DFT results

Formula  Space group  Case  observed  Functional  Result
Rb5Pb2Cr4O8  Cm  -  -  r2SCAN+rVV10  crystal density 4.43 g cm⁻³; formation energy ΔEcp relative to the most competing phases 76 meV/atom; atomisation energy per atom 4.31 eV per atom; N(EF) 0.23 per eV per atom
BeLiN  P4/nmm  -  -  r2SCAN meta-GGA  crystal density 2.32 g cm⁻³; formation energy ΔEcp relative to the most competing phases 31 meV/atom; atomisation energy per atom 4.36 eV per atom
Mn₂CsF₆  Imma  transition: Curie  -  r2SCAN+U fit to orders, Monte Carlo  TC from Jij fitted to energies of spin configurations 150 K
FeCs₃Se₃  P-1  -  -  r2SCAN+rVV10  calculated minimum direct band gap 1.51 eV
Zn₂CdSe₃  Cc  non-spin-polarized  -  r2SCAN+rVV10  cell volume per atom 24.2 Å³ per atom
B1 SrO  -  -  shear modulus 58.1 GPa (298 K), Young's modulus 143 GPa (cubic, polycrystal, 293 K, isotropic average from single-crystal data)  DFT (PBE)  G 55.3 GPa; modulus of elasticity 136 GPa
Be2SeS  Pna21  -  -  HSEsol  net spin moment 0.00 Bohr magnetons per atom
HfSc₃P  Pbcm  -  -  r2SCAN meta-GGA  E_form -0.59 eV per atom